DFT results

Crystal, Symmetry, Case, Theory, Remark, Result, experiment
Ga4AlAs2Bi3, "Imm2, no. 44", -, HSE06, -, DOS within ~0.2 eV of E_F 0.010 states/eV per atom, -
filled beta-cristobalite-type CsTaN2, -, -, HSE06, -, enthalpy of formation -0.95 eV/atom, -
ordered Ga0.75Al0.25As0.25Sb0.75, "Cm, no. 8", in the unit cell of Ga3AlPSb3, MACE-MPA-0 (machine-learned potential), without LO-TO splitting, highest optical phonon frequency at Γ 318 cm⁻¹, -
BeTe, P-3m1, -, DD-RSH-CAM, -, calculated energy band gap 2.80 eV, BeTe (F-43m): band gap = 2.8 eV (indirect)